| Crystal | Symmetry | Theory | Result |
|---|---|---|---|
| La2Ni4InSb3 | P-4m2 | r2SCAN | mean Bader charge (La) 1.53 e; mean Bader charge (Ni) -0.45 e; mean Bader charge (In) 0.10 e; mean Bader charge (Sb) -0.46 e |
| Ni2Mn3O8 | Pmn2_1 | r²SCAN+U | mean Bader charge (Ni) 1.39 e; mean Bader charge (Mn) 2.00 e; mean Bader charge (O) -1.10 e |
| LiBF4·H2O | Pnna | r2SCAN | mean Bader charge (Li) 0.92 e; mean Bader charge (H) 0.62 e; mean Bader charge (B) 2.52 e; mean Bader charge (O) -1.23 e; mean Bader charge (F) -0.86 e |
| Sr24Ta8O43 | P1 | r2SCAN | mean Bader charge (Sr) 1.58 e; mean Bader charge (Ta) 2.79 e; mean Bader charge (O) -1.40 e |
| Ca3Ag4In | P4/mmm | r2SCAN | mean Bader charge (Ca) 1.35 e; mean Bader charge (Ag) -1.01 e; mean Bader charge (In) -0.02 e |
| C13H16N2O4 | P2_1 | r²SCAN+rVV10 | mean Bader charge (C) 0.41 e; mean Bader charge (H) 0.13 e; mean Bader charge (O) -1.22 e; mean Bader charge (N) -1.27 e |
| Y2ZnGa | P4/mmm | r2SCAN | mean Bader charge (Y) 1.47 e; mean Bader charge (Zn) -1.37 e; mean Bader charge (Ga) -1.56 e |
| KAgHgBr6 | P1 | r²SCAN+rVV10 | mean Bader charge (K) 0.87 e; mean Bader charge (Ag) 0.51 e; mean Bader charge (Hg) 0.71 e; mean Bader charge (Br) -0.35 e |
| YMoSi | Pnma | r2SCAN | mean Bader charge (Y) 1.56 e; mean Bader charge (Mo) -0.18 e; mean Bader charge (Si) -1.38 e |
| MgRhPd6 | P4/mmm | r2SCAN | mean Bader charge (Mg) 1.61 e; mean Bader charge (Rh) 0.14 e; mean Bader charge (Pd) -0.29 e |
| 1T-MnSe2 | P-3m1 | r²SCAN+rVV10 | mean Bader charge (Mn) 1.15 e; mean Bader charge (Se) -0.58 e |
| Pb2CuUS5 | Cmc2_1 | r2SCAN | mean Bader charge (Pb) 1.12 e; mean Bader charge (Cu) 0.53 e; mean Bader charge (U) 2.14 e; mean Bader charge (S) -0.98 e |
| Mg3AgAu2 | P4/mmm | r2SCAN | mean Bader charge (Mg) 1.60 e; mean Bader charge (Ag) -1.36 e; mean Bader charge (Au) -1.72 e |
| EuCdB5O10 | P2_1/c | r2SCAN | mean Bader charge (Eu) 2.20 e; mean Bader charge (Cd) 1.41 e; mean Bader charge (B) 2.43 e; mean Bader charge (O) -1.58 e |
| Cs3Ru2Cl9 | P63/mmc | r²SCAN+rVV10 | mean Bader charge (Cs) 0.87 e; mean Bader charge (Ru) 1.14 e; mean Bader charge (Cl) -0.54 e |
| La2AcGaN4 | Cmcm | r2SCAN | mean Bader charge (La) 1.84 e; mean Bader charge (Ga) 1.31 e; mean Bader charge (Ac) 2.02 e; mean Bader charge (N) -1.76 e |
| LaMoBO6 | P21/c | r2SCAN | mean Bader charge (La) 2.31 e; mean Bader charge (Mo) 2.77 e; mean Bader charge (B) 2.43 e; mean Bader charge (O) -1.25 e |
| Zr2IrZn6 | P-3m1 | r2SCAN | mean Bader charge (Zr) 1.52 e; mean Bader charge (Ir) -1.47 e; mean Bader charge (Zn) -0.26 e |
| Ca3AuSi2 | P21/c | r2SCAN | mean Bader charge (Ca) 1.36 e; mean Bader charge (Au) -1.71 e; mean Bader charge (Si) -1.18 e |
| Ti4TaIr5 | P4/mmm | r2SCAN | mean Bader charge (Ti) 1.54 e; mean Bader charge (Ta) 1.29 e; mean Bader charge (Ir) -1.49 e |
| PtCuAl | C2/m | r2SCAN | mean Bader charge (Pt) -2.05 e; mean Bader charge (Cu) -0.01 e; mean Bader charge (Al) 2.06 e |
| Bi2CdGeO6 | P2_1/c | r2SCAN | mean Bader charge (Bi) 1.94 e; mean Bader charge (Cd) 1.34 e; mean Bader charge (Ge) 2.44 e; mean Bader charge (O) -1.28 e |
| Ag2Ga2Sn | C2/m | r2SCAN | mean Bader charge (Ag) -0.20 e; mean Bader charge (Ga) 0.12 e; mean Bader charge (Sn) 0.18 e |
| Y2PtAgAl4 | Amm2 | r2SCAN | mean Bader charge (Y) 1.61 e; mean Bader charge (Pt) -3.79 e; mean Bader charge (Ag) -2.43 e; mean Bader charge (Al) 0.75 e |